Relaxed structures from a DFT study of interstitial In in InP (F-43m)

They can include metastable forms and reference structures, such as a clean host or a free molecule. Learned potentials proposed many of the starting structures, and made any amorphous part.

A periodic cell (In129P128, charge +3), relaxed in HSE06:
257
Lattice="-11.8044 11.8044 11.8044 11.8044 -11.8044 11.8044 11.8044 11.8044 -11.8044" pbc="T T T"
In 11.851 8.87 -8.849
In 8.869 11.851 -8.849
P 7.381 7.381 -7.375
P 13.294 7.378 -7.378
P 10.34 10.341 -7.399
P 7.377 13.295 -7.378
In 11.851 5.907 -5.886
In 5.907 11.851 -5.886
In 8.959 8.96 -5.796
In 5.902 5.902 -5.681
P 7.415 4.39 -4.376
P 13.293 4.419 -4.415
P 4.389 7.415 -4.376
P 10.34 7.357 -4.415
P 16.232 7.374 -4.429
P 7.356 10.341 -4.415
P 13.278 10.325 -4.431
P 4.418 13.294 -4.415
P 10.324 13.278 -4.431
P 7.374 16.232 -4.429
In 17.704 2.961 -2.956
In 2.961 17.705 -2.956
In 5.897 2.935 -2.905
In 11.81 2.951 -2.945
In 2.934 5.897 -2.905
In 8.869 5.907 -2.905
In 14.765 5.904 -2.946
In 5.907 8.87 -2.905
In 11.818 8.86 -2.937
In 2.951 11.811 -2.945
In 8.859 11.819 -2.937
In 5.904 14.766 -2.946
P 1.479 1.48 -1.478
P 7.385 1.464 -1.462
P 13.284 1.474 -1.472
P 19.189 1.489 -1.487
P 4.426 4.427 -1.461
P 10.34 4.419 -1.462
P 16.234 4.428 -1.474
P 1.464 7.386 -1.462
P 7.377 7.378 -1.461
P 13.28 7.371 -1.475
P 4.418 10.341 -1.462
P 10.324 10.325 -1.478
P 1.473 13.284 -1.472
P 7.371 13.281 -1.475
P 4.427 16.235 -1.474
P 1.489 19.19 -1.488
In 0.006 0.006 0
In 5.9 -0.005 0.01
In 11.789 0.015 -0.007
In 17.701 0.047 -0.017
In 2.947 2.947 0.013
In 8.853 2.951 0.009
In 14.751 2.964 -0.004
In -0.005 5.901 0.01
In 5.902 5.902 0.018
In 11.809 5.904 0.01
In 14.755 8.844 0
In 2.951 8.853 0.009
In 8.857 8.857 0.013
In 0.014 11.79 -0.007
In 5.904 11.809 0.01
In 11.798 11.798 0
In 2.964 14.751 -0.005
In 8.843 14.756 0
In 0.046 17.702 -0.017
P 19.219 -1.424 1.438
P -1.424 19.22 1.438
P 1.489 -1.464 1.467
P 7.376 -1.477 1.479
P 13.268 -1.464 1.496
P -1.464 1.489 1.467
P 4.43 1.477 1.476
P 10.328 1.476 1.482
P 16.23 1.491 1.475
P 1.477 4.43 1.476
P 7.379 4.425 1.479
P 13.281 4.428 1.479
P -1.478 7.377 1.479
P 4.425 7.379 1.479
P 10.327 7.374 1.476
P 16.229 7.374 1.474
P 1.476 10.328 1.482
P 7.374 10.327 1.476
P 13.268 10.315 1.467
P -1.464 13.268 1.496
P 4.427 13.282 1.479
P 10.315 13.268 1.467
P 1.49 16.231 1.475
P 7.373 16.23 1.474
In 11.757 -2.935 2.946
In 8.843 0.005 2.949
In 14.739 0.047 2.946
In 11.799 2.961 2.949
In 0.005 8.843 2.949
In -2.935 11.758 2.946
In 2.961 11.8 2.949
In 0.046 14.739 2.946
In 5.902 -2.952 2.951
In 17.706 -2.729 2.951
In 2.961 0.005 2.953
In 0.004 2.961 2.953
In 5.902 2.952 2.951
In 17.706 2.97 2.951
In -2.952 5.902 2.951
In 2.952 5.902 2.951
In 8.852 5.902 2.951
In 14.756 5.902 2.951
In 11.799 8.843 2.953
In 5.902 8.853 2.951
In 8.843 11.8 2.953
In 5.902 14.756 2.951
In -2.73 17.706 2.95
In 2.969 17.707 2.951
P 7.373 -4.425 4.428
P 4.427 -1.477 4.423
P 10.315 -1.464 4.434
P 1.476 1.476 4.42
P 7.374 1.477 4.425
P 13.268 1.489 4.434
P -1.478 4.428 4.423
P 4.425 4.425 4.422
P 10.327 4.43 4.425
P 16.229 4.431 4.428
P -4.426 7.374 4.428
P 1.477 7.374 4.425
P 7.379 7.379 4.422
P 13.281 7.377 4.423
P -1.464 10.315 4.434
P 4.43 10.327 4.425
P 10.328 10.328 4.419
P 1.489 13.268 4.434
P 7.376 13.282 4.423
P 4.43 16.23 4.428
P 13.228 -4.389 4.464
P 16.193 -1.424 4.464
P -4.39 13.228 4.464
P -1.424 16.194 4.464
In 5.902 -5.902 5.901
In 11.757 -5.907 5.918
In 8.843 -2.951 5.902
In 2.964 -2.947 5.906
In 14.736 -2.932 5.921
In 0.014 0.015 5.908
In 5.904 -0.005 5.892
In 11.798 0.006 5.902
In 8.857 2.947 5.889
In -2.948 2.964 5.906
In 2.951 2.951 5.892
In 14.755 2.961 5.902
In -5.903 5.902 5.901
In -0.005 5.904 5.892
In 5.902 5.902 5.883
In 11.809 5.901 5.892
In -2.951 8.844 5.902
In 14.751 8.84 5.906
In 2.947 8.858 5.889
In 8.853 8.854 5.892
In -5.907 11.758 5.918
In 0.006 11.798 5.902
In 5.9 11.81 5.892
In 11.789 11.79 5.908
In -2.933 14.737 5.921
In 2.96 14.756 5.902
In 8.84 14.752 5.906
P 7.376 -7.374 7.376
P 13.268 -7.356 7.389
P 10.315 -4.419 7.389
P 7.37 -1.476 7.377
P 13.269 -1.465 7.388
P 4.418 1.464 7.364
P 10.324 1.48 7.379
P 1.463 4.419 7.364
P 7.378 4.427 7.362
P 13.28 4.434 7.377
P -7.375 7.377 7.376
P -1.477 7.371 7.377
P 4.426 7.378 7.362
P 10.34 7.386 7.364
P -4.419 10.315 7.389
P 1.479 10.325 7.379
P 7.385 10.341 7.364
P -7.357 13.268 7.389
P -1.466 13.27 7.388
P 4.433 13.281 7.377
In 5.904 -2.961 8.848
In 2.95 -0.006 8.847
In 8.859 -0.014 8.838
In 5.907 2.935 8.806
In 11.818 2.945 8.838
In -0.007 2.951 8.847
In -2.962 5.904 8.848
In 2.934 5.907 8.806
In 8.869 5.897 8.806
In -0.015 8.86 8.838
In 5.897 8.87 8.806
In 11.81 8.854 8.847
In 2.944 11.819 8.838
In 8.853 11.811 8.847
In 11.789 -8.86 8.867
In 8.843 -5.904 8.858
In 11.798 -2.951 8.859
In -5.904 8.843 8.858
In -8.86 11.79 8.867
In -2.951 11.798 8.859
P 10.328 -7.371 10.329
P 7.374 -4.428 10.33
P 4.418 -1.489 10.317
P 10.324 -1.474 10.333
P 1.465 1.465 10.318
P 7.356 1.464 10.317
P -1.49 4.419 10.317
P 4.389 4.389 10.277
P 10.34 4.448 10.317
P -4.428 7.374 10.33
P 1.463 7.357 10.317
P 7.415 7.415 10.277
P -7.371 10.328 10.329
P -1.474 10.325 10.333
P 4.447 10.341 10.317
P 10.339 10.339 10.318
In 5.902 5.902 11.582
In 8.959 2.845 11.698
In 2.845 8.959 11.698
In 8.853 -8.844 11.804
In 5.902 -5.902 11.805
In 8.857 -2.964 11.8
In 5.907 -0.047 11.788
In 2.932 2.932 11.785
In -5.903 5.902 11.805
In -0.047 5.907 11.788
In -8.844 8.854 11.804
In -2.965 8.858 11.8
In 8.872 8.872 11.785
P 4.389 1.424 13.242
P 1.424 4.389 13.242
P 7.379 -7.374 13.278
P 7.378 -1.491 13.279
P 7.381 4.423 13.276
P -7.374 7.379 13.278
P -1.491 7.378 13.279
P 4.423 7.381 13.276
In 5.902 -2.969 14.755
In 2.934 -0.047 14.76
In 5.902 2.73 14.755
In -0.047 2.935 14.76
In -2.97 5.902 14.755
In 2.729 5.903 14.755
In 5.902 5.902 14.755
P 4.426 -1.49 16.231
P 1.463 1.464 16.209
P -1.491 4.427 16.231
P 4.423 4.424 16.234
In 2.844 2.845 17.812
P 1.479 -1.474 19.178
P -1.474 1.48 19.178

A periodic cell (In129P128, charge +2, net moment 1 μB), relaxed in HSE06:
257
Lattice="-11.8044 11.8044 11.8044 11.8044 -11.8044 11.8044 11.8044 11.8044 -11.8044" pbc="T T T"
In 11.84 8.872 -8.846
In 8.872 11.841 -8.846
P 13.29 7.379 -7.377
P 10.348 10.348 -7.387
P 7.378 13.291 -7.377
P 7.413 7.414 -7.342
In 11.84 5.91 -5.883
In 5.909 11.841 -5.883
In 8.939 8.939 -5.816
In 5.901 5.902 -5.711
P 7.409 4.394 -4.378
P 13.291 4.421 -4.417
P 4.393 7.41 -4.378
P 10.347 7.368 -4.407
P 16.231 7.374 -4.429
P 7.368 10.348 -4.407
P 4.42 13.292 -4.417
P 7.373 16.231 -4.429
In 17.704 2.96 -2.957
In 2.959 17.705 -2.957
In 5.894 2.932 -2.915
In 11.807 2.953 -2.947
In 2.931 5.894 -2.915
In 8.872 5.91 -2.915
In 14.763 5.903 -2.946
In 5.909 8.872 -2.915
In 11.821 8.86 -2.934
In 2.952 11.808 -2.948
In 8.859 11.822 -2.934
In 5.903 14.764 -2.946
P 1.476 1.477 -1.475
P 7.382 1.466 -1.464
P 13.28 1.477 -1.475
P 19.187 1.488 -1.486
P 4.425 4.426 -1.465
P 10.338 4.421 -1.464
P 16.234 4.427 -1.474
P 1.465 7.383 -1.464
P 7.378 7.379 -1.465
P 13.285 7.372 -1.47
P 4.42 10.339 -1.464
P 10.327 10.328 -1.475
P 1.476 13.281 -1.475
P 7.372 13.285 -1.47
P 4.426 16.234 -1.474
P 1.487 19.187 -1.486
In 0.003 0.004 0.001
In 5.9 -0.005 0.008
In 11.786 0.018 -0.007
In 17.698 0.037 -0.019
In 2.947 2.947 0.009
In 8.85 2.954 0.007
In 14.751 2.961 -0.004
In -0.006 5.901 0.008
In 5.901 5.902 0.011
In 11.809 5.904 0.008
In 14.757 8.846 0.003
In 2.953 8.85 0.007
In 8.856 8.857 0.009
In 0.017 11.787 -0.007
In 5.903 11.81 0.008
In 11.8 11.801 0.001
In 2.96 14.752 -0.004
In 8.846 14.758 0.003
In 0.036 17.699 -0.019
P 19.214 -1.427 1.443
P -1.428 19.215 1.443
P 1.487 -1.466 1.47
P 7.376 -1.477 1.479
P 13.26 -1.456 1.485
P -1.467 1.488 1.47
P 4.429 1.477 1.476
P 10.322 1.481 1.481
P 16.229 1.486 1.474
P 1.477 4.43 1.476
P 7.376 4.427 1.478
P 13.281 4.427 1.479
P -1.478 7.377 1.479
P 4.426 7.377 1.478
P 10.326 7.374 1.476
P 16.231 7.375 1.476
P 1.48 10.323 1.481
P 7.373 10.327 1.476
P 13.269 10.317 1.47
P -1.457 13.26 1.485
P 4.426 13.282 1.479
P 10.316 13.27 1.47
P 1.486 16.23 1.474
P 7.374 16.232 1.476
In 11.767 -2.932 2.943
In 8.844 0.005 2.95
In 14.735 0.037 2.943
In 11.798 2.96 2.95
In 0.005 8.845 2.95
In -2.933 11.768 2.943
In 2.959 11.799 2.95
In 0.036 14.736 2.943
In 5.901 -2.953 2.951
In 17.706 -2.76 2.951
In 2.959 0.005 2.952
In 0.005 2.96 2.952
In 5.901 2.953 2.951
In 17.706 2.962 2.951
In 2.952 5.902 2.951
In 8.851 5.902 2.951
In 14.756 5.902 2.951
In 11.798 8.845 2.952
In 5.901 8.852 2.951
In 8.844 11.799 2.952
In 5.901 14.757 2.951
In -2.76 17.706 2.951
In 2.962 17.707 2.951
P 7.374 -4.427 4.426
P 4.426 -1.477 4.423
P 10.316 -1.466 4.432
P 1.48 1.481 4.421
P 7.373 1.477 4.426
P 13.269 1.488 4.432
P -1.478 4.427 4.423
P 4.426 4.427 4.424
P 10.326 4.43 4.426
P 16.231 4.429 4.426
P -4.428 7.375 4.426
P 1.477 7.374 4.426
P 7.376 7.377 4.424
P 13.281 7.377 4.423
P -1.466 10.317 4.432
P 4.429 10.327 4.426
P 10.322 10.323 4.421
P 1.487 13.27 4.432
P 7.376 13.282 4.423
P 4.428 16.232 4.426
P 13.23 -4.394 4.459
P 16.198 -1.427 4.459
P -4.395 13.231 4.459
P -1.428 16.198 4.459
In 5.901 -5.902 5.901
In 11.767 -5.91 5.921
In 8.846 -2.954 5.899
In 2.96 -2.947 5.906
In 14.741 -2.937 5.916
In 0.017 0.018 5.908
In 5.903 -0.005 5.893
In 11.8 0.004 5.9
In 8.856 2.947 5.893
In -2.948 2.96 5.906
In 2.953 2.954 5.895
In 14.757 2.958 5.899
In -0.006 5.903 5.893
In 5.901 5.902 5.89
In 11.809 5.901 5.893
In -2.955 8.846 5.899
In 14.751 8.844 5.906
In 2.947 8.857 5.892
In 8.85 8.851 5.895
In -5.911 11.768 5.921
In 0.003 11.801 5.9
In 5.9 11.81 5.893
In 11.786 11.787 5.908
In -2.938 14.742 5.916
In 2.957 14.758 5.899
In 8.843 14.752 5.906
P 7.376 -7.374 7.376
P 13.26 -7.368 7.397
P 10.316 -4.421 7.387
P 1.476 -1.477 7.376
P 7.372 -1.481 7.372
P 13.272 -1.468 7.385
P -1.477 1.477 7.376
P 4.421 1.466 7.365
P 10.327 1.477 7.376
P 1.465 4.421 7.365
P 7.378 4.426 7.367
P 13.285 4.432 7.372
P -7.375 7.377 7.376
P -1.482 7.372 7.372
P 4.425 7.379 7.367
P 10.338 7.383 7.365
P -4.422 10.317 7.387
P 1.476 10.328 7.376
P 7.382 10.339 7.365
P -7.369 13.26 7.397
P -1.469 13.273 7.385
P 4.431 13.286 7.372
In 5.903 -2.96 8.848
In 2.952 -0.004 8.849
In 8.859 -0.018 8.835
In 5.909 2.932 8.816
In 11.821 2.945 8.835
In -0.005 2.953 8.849
In -2.96 5.903 8.848
In 2.931 5.91 8.816
In 8.872 5.894 8.816
In -0.019 8.86 8.835
In 5.893 8.872 8.816
In 11.807 8.852 8.849
In 2.944 11.822 8.835
In 8.851 11.808 8.849
In 11.786 -8.86 8.871
In 8.844 -5.904 8.858
In 11.8 -2.953 8.857
In -5.904 8.845 8.858
In -8.86 11.787 8.871
In -2.954 11.801 8.857
P 10.322 -7.372 10.334
P 7.373 -4.427 10.33
P 4.42 -1.488 10.319
P 10.327 -1.477 10.33
P 1.468 1.468 10.321
P 7.368 1.456 10.309
P -1.489 4.421 10.319
P 4.393 4.394 10.28
P 10.348 4.436 10.309
P -4.428 7.374 10.33
P 1.455 7.368 10.309
P 7.409 7.41 10.28
P -7.373 10.323 10.334
P -1.477 10.328 10.33
P 4.435 10.348 10.309
P 10.335 10.336 10.321
In 5.901 5.902 11.612
In 8.939 2.865 11.718
In 2.864 8.939 11.718
In 8.85 -8.846 11.807
In 5.901 -5.902 11.806
In 8.856 -2.961 11.8
In 5.909 -0.037 11.785
In 2.937 2.938 11.791
In -5.903 5.902 11.806
In -0.038 5.91 11.785
In -8.847 8.851 11.807
In -2.961 8.857 11.8
In 8.866 8.867 11.791
P 4.393 1.427 13.247
P 1.426 4.394 13.247
P 7.413 4.391 13.244
P 4.39 7.414 13.244
P 7.376 -7.375 13.28
P 7.378 -1.486 13.279
P -7.376 7.377 13.28
P -1.487 7.379 13.279
In 8.851 -5.902 14.755
In 5.901 -2.963 14.755
In 2.931 -0.037 14.763
In 5.902 2.759 14.755
In -0.038 2.932 14.763
In -2.963 5.902 14.755
In 2.759 5.902 14.755
In 5.901 5.902 14.755
P 4.425 -1.486 16.232
P 1.455 1.456 16.221
P -1.487 4.426 16.232
P 4.39 4.391 16.267
In 5.901 -5.902 17.705
In 2.864 2.865 17.792
P 1.476 -1.477 19.181
P -1.477 1.477 19.181

A periodic cell (In129P128, charge +1), relaxed in r2SCAN:
257
Lattice="-11.8135 11.8135 11.8135 11.8135 -11.8135 11.8135 11.8135 11.8135 -11.8135" pbc="T T T"
In 8.855 11.8 -8.839
P 10.344 10.327 -7.375
P 7.383 13.289 -7.374
In 8.864 8.851 -5.899
In 5.906 11.808 -5.899
P 4.465 7.409 -4.443
P 10.341 7.376 -4.426
P 7.397 10.342 -4.431
P 4.432 13.286 -4.426
In 14.764 5.907 -2.954
In 11.815 8.856 -2.952
In 8.869 11.813 -2.951
In 5.911 14.759 -2.952
In 2.962 17.709 -2.954
In 8.865 5.901 -2.95
In 3.016 5.96 -2.938
In 5.929 8.873 -2.949
In 2.957 11.81 -2.95
P 4.443 4.43 -1.479
P 10.341 4.423 -1.476
P 16.239 4.43 -1.473
P 1.486 7.387 -1.479
P 7.391 7.382 -1.477
P 13.291 7.381 -1.476
P 4.437 10.336 -1.476
P 10.341 10.334 -1.476
P 1.479 13.286 -1.477
P 7.39 13.285 -1.476
P 4.437 16.235 -1.476
P 1.486 19.184 -1.473
In 8.866 2.944 -0.004
In 2.979 2.958 0.01
In 14.764 2.952 0.004
In 0.013 5.923 0.011
In 5.918 5.907 0.001
In 11.816 5.901 -0.003
In 2.962 8.862 0.001
In 8.867 8.856 -0.001
In 5.912 11.812 -0.001
In 2.957 14.761 -0.003
In 0.007 17.709 0.004
P -1.474 1.473 1.503
P 4.443 1.469 1.483
P 10.341 1.472 1.475
P 16.239 1.475 1.483
P 1.48 4.424 1.476
P 7.386 4.416 1.468
P 13.29 4.427 1.479
P -1.475 7.388 1.483
P 4.43 7.374 1.471
P 10.341 7.376 1.474
P 1.471 10.331 1.468
P 7.386 10.331 1.473
P -1.472 13.286 1.475
P 4.431 13.285 1.473
P 1.482 16.235 1.479
P -1.47 19.184 1.483
In 8.868 5.884 2.936
In 5.907 8.852 2.941
In 11.818 8.851 2.946
In 2.94 11.813 2.936
In 8.861 11.806 2.947
In 5.906 14.763 2.946
In 3.016 0.009 3.012
In 8.865 -0.002 2.953
In 14.764 -0.005 2.959
In 5.918 2.949 2.958
In 11.816 2.945 2.953
In 17.666 2.935 3.012
In 0.013 2.958 2.975
In 2.957 5.902 2.954
In 14.758 5.905 2.957
In -2.935 5.96 3.012
In 0.005 8.863 2.959
In -2.946 11.81 2.953
In 0.001 14.761 2.953
In -2.95 17.709 2.958
In 2.961 17.703 2.958
In -0.01 20.611 3.012
P 10.341 -1.478 4.428
P 16.252 -1.476 4.426
P 1.486 1.469 4.439
P 7.391 1.472 4.433
P 13.291 1.472 4.433
P -1.476 4.43 4.439
P 4.43 4.419 4.426
P 10.341 4.422 4.428
P 7.374 7.348 4.4
P 1.475 7.375 4.426
P 13.289 7.383 4.435
P -1.473 10.336 4.433
P 4.404 10.319 4.4
P 10.338 10.327 4.422
P -4.422 13.286 4.428
P 1.478 13.285 4.428
P 7.382 13.283 4.422
P -1.472 16.235 4.433
P 4.439 16.233 4.435
P -4.42 19.197 4.426
P 4.465 -1.495 4.461
P 16.217 4.439 4.461
P -4.439 7.409 4.461
P 1.494 19.162 4.461
In 8.879 8.797 5.849
In 5.853 11.823 5.849
In 2.961 -2.962 5.92
In 8.864 -2.952 5.903
In 14.775 -2.945 5.904
In 0.007 -0.008 5.914
In 5.929 -0.001 5.925
In 11.814 -0.004 5.908
In 2.962 2.949 5.914
In 8.867 2.948 5.908
In 14.753 2.945 5.925
In -2.952 2.952 5.915
In -5.906 5.906 5.92
In 0.005 5.907 5.914
In 5.907 5.889 5.904
In 11.818 5.895 5.902
In -2.945 8.874 5.925
In 2.945 8.852 5.904
In -5.895 11.808 5.902
In 0.003 11.812 5.908
In -2.948 14.759 5.908
In 2.951 14.763 5.903
In -5.89 17.719 5.904
In 0 17.697 5.925
P 7.257 10.202 7.253
P 4.439 -4.439 7.39
P 10.344 -4.427 7.379
P 1.482 -1.483 7.387
P 7.397 -1.483 7.393
P 13.296 -1.478 7.383
P -1.472 1.472 7.381
P 4.437 1.472 7.387
P 10.341 1.472 7.386
P -4.428 4.427 7.388
P 1.471 4.416 7.382
P 7.386 4.422 7.382
P 13.285 4.427 7.393
P 4.404 7.348 7.371
P -7.384 7.383 7.39
P -1.473 7.381 7.387
P 10.339 7.37 7.379
P -4.428 10.342 7.393
P 1.477 10.331 7.383
P -7.371 13.288 7.379
P -1.472 13.286 7.386
P 4.427 13.283 7.379
P -4.422 16.24 7.382
P 1.483 16.229 7.393
In 8.69 11.634 8.687
In 8.855 -5.891 8.852
In 5.906 -2.951 8.86
In 11.821 -2.951 8.858
In 2.957 -0.002 8.862
In 8.869 -0.003 8.865
In 0 2.944 8.862
In 5.912 2.948 8.863
In 11.813 2.947 8.865
In -2.946 5.902 8.862
In 2.94 5.884 8.864
In 8.862 5.895 8.858
In 5.853 8.797 8.875
In 11.827 8.834 8.851
In -5.896 8.851 8.86
In 0.003 8.856 8.864
In -8.835 11.799 8.851
In -2.948 11.813 8.865
In 2.951 11.806 8.858
In -5.896 14.765 8.858
In 0.003 14.758 8.865
In 5.891 14.771 8.852
P 10.342 -7.363 10.338
P 7.383 -4.426 10.34
P 4.432 -1.478 10.337
P 10.341 -1.484 10.337
P 1.479 1.472 10.337
P 7.39 1.472 10.337
P -1.472 4.424 10.337
P 4.431 4.422 10.337
P 10.341 4.428 10.337
P -4.422 7.376 10.338
P 1.478 7.376 10.337
P 7.383 7.37 10.335
P -7.371 10.327 10.34
P -1.472 10.334 10.337
P 4.426 10.327 10.335
P 10.34 10.305 10.337
P -10.306 13.287 10.336
P -4.429 13.285 10.337
P 1.484 13.286 10.337
P 7.363 13.285 10.338
In 5.853 -5.853 11.8
In 8.861 -2.951 11.817
In 2.939 -2.94 11.81
In 0 0 11.812
In 5.912 -0.003 11.811
In 11.814 -0.003 11.81
In -2.945 2.944 11.812
In 2.957 2.946 11.813
In 8.869 2.947 11.81
In -5.885 5.884 11.81
In 0.001 5.902 11.813
In 5.906 5.895 11.814
In -8.798 8.798 11.8
In 8.855 8.834 11.823
In -2.948 8.856 11.811
In 2.951 8.851 11.815
In -5.896 11.806 11.817
In 0.002 11.813 11.81
In 5.89 11.8 11.824
In 8.692 -8.692 11.987
In -11.638 11.637 11.987
P 4.404 -4.404 13.304
P 1.472 -1.472 13.292
P 7.386 -1.477 13.292
P -1.472 1.472 13.293
P 4.437 1.472 13.287
P -4.416 4.416 13.292
P 1.482 4.427 13.287
P 7.397 4.427 13.281
P -7.349 7.348 13.304
P -1.472 7.382 13.287
P 4.439 7.383 13.285
P -4.422 10.331 13.292
P 1.483 10.342 13.281
P 7.389 10.333 13.29
P 7.259 -7.259 13.42
P -10.204 10.203 13.42
In 5.929 2.945 14.749
In 0 8.873 14.749
In 5.908 -2.945 14.771
In 2.962 -0.005 14.76
In 0.007 2.952 14.76
In -2.95 5.907 14.76
In 2.961 5.906 14.754
In -5.89 8.852 14.771
In 5.911 8.856 14.767
P 4.43 -1.476 16.248
P 1.486 1.475 16.235
P -1.47 4.431 16.235
P 4.465 4.439 16.213
P -4.42 7.374 16.249
P 1.494 7.409 16.213
In 2.957 -2.958 17.721
In 0.013 -0.014 17.699
In 3.016 2.934 17.662
In -2.959 2.958 17.699
In -5.902 5.902 17.721
In -0.01 5.96 17.662
P 1.612 4.556 19.067
P 1.48 -1.48 19.198
P -1.473 1.473 19.17
P -4.425 4.424 19.199
In 0.179 3.123 20.5
In -1.472 1.471 22.149
